Q: What does SevenNet-0 (machine-learned potential) give for Ga_Te^{0} in trigonal Ga2In2S3Te (space group #156) (32-atom cell, chemical potentials of the pure elements) (remark: doubtful: it includes the strain energy of another functional's geometry)?
A: The E_form is 1.22 eV.

Q: What does GGA-PBEsol give for Vac_As^{0} (site 2 of 3) in tetragonal As5Ga4In (space group #119) (cell size N_atoms = 30)?
A: The computed maximum bandgap in the neighbourhood of the Fermi energy is 0.229 eV and the computed HOMO-LUMO energy gap ΔEHL is 0.000 eV.
As measured, Ga0.8In0.2As (alloy, F-43m) has a band gap of 1.13 eV (film, 300 K, direct; epitaxial single crystal on (100) GaAs, n = 1e17-1e18 cm-3, electroreflectance).

Task: estimate the optB88-vdW result for a film, in (110) orientation, of Ag5Mg4Zn (approximately 9 Å thick, with In on the outermost Mg sites) (remark: doubtful).
Answer: electronic density of states near the Fermi level (within about 0.2 eV) 0.359 states/eV per atom

Task: estimate the GGA-PBEsol result for Vac_Ca^{0} (site 1 of 2) in hexagonal CaF2 (space group #189) (cell size N_atoms = 27).
Answer: total magnetic moment per cell 2 μ_B and largest local magnetic moment (spin contribution) 0.234 μ_B

Q: What does PET-OMat-S (machine-learned potential) give for monoclinic Al4Nb11Re (space group #9) (widely separated impurity pair) (remark: doubtful: the cell, or its vacuum, may be too small for this result)?
A: The pair interaction energy (negative = attractive) is 0.057 eV.

Q: What does GAM give for orthorhombic AlGa2N2P (100) (space group #44) (d_slab = 5.1 Å)?
A: The EA is 3.90 eV.

Task: estimate the GGA-PBEsol result for orthorhombic HgSe (100) (space group #59) (d_slab = 8.7 Å).
Answer: surface energy 0.19 J/m²

Task: estimate the HSE06 result for orthorhombic AgCuNiSn (010) (space group #40) (d_slab = 4.5 Å).
Answer: electronic density of states near the Fermi level (within about 0.2 eV) 0.303 states/eV per atom